DFT results

formula, symmetry, system, theory, remark, result
bare Si(001)-2×1, -, "gain peak (mostly the Si-H stretch of SiH bonded to Ge and two Si) in the infrared difference spectrum (after less before, reacting groups only, field normal to the surface, 20 cm-1 line width) of the step SiHCl3(g) → SiCl3* + H* (at the two atoms of one dimer (bare Si and bare Ge)), slab model with a cell area of 2.4 nm²", r2SCAN+rVV10, not checked against measurements; the product may have lower forms, "infrared intensity gained (per cell, as that of one line of the same height) 7.9 km/mol"
wurtzite zinc oxide, P6_3mc, "sodium–sodium defect pair (NaZn–NaZn), charge -1, spin 1/2, about Cs symmetry, nucleus: Zn with 4 O at 1.94 to 1.98 Å, 1.98 Å from the atom with the most spin, mean of 2 alike", r2SCAN on HSE06 geometries, -, quadrupole coupling eQVzz/h of ⁶⁷Zn 11.5 MHz; net spin on the atom (in its Voronoi cell) 0.012 electrons
amorphous In-Ga-O with In:Ga = 1:5, -, "O atom (bonded to 1 In and 2 Ga at 1.85 to 2.33 Å), undefected host, quenched structure no. 7", LAK on r2SCAN geometries, such values missed their lab check; a learned potential made the glass, quadrupole coupling C_Q of ¹⁷O 5.38 MHz
monoclinic HfO2, P21/c, "Ba on Hf's site next to Sn on Hf's site, charge -2", r²SCAN, -, Bader charge of O (one atom 3.3 Å from the defect's centre) -1.33 e; Bader charge of O (mean over 3 atoms 3.4 Å from the defect's centre) -1.29 e; Bader charge of O (one atom 3.5 Å from the defect's centre) -1.35 e; Bader charge of O (one atom 3.9 Å from the defect's centre) -1.34 e; Bader charge of O (one atom 4.1 Å from the defect's centre) -1.35 e; Bader charge of O (one atom 4.5 Å from the defect's centre) -1.35 e